DFT results

| Crystal | Space group | System | Functional | Calculated E_g^dir [eV] |
|---|---|---|---|---|
| MgCdZnO3 | P3m1 | (11-20) surface, 5.0 Å film | HSE06@PBE | 2.972 |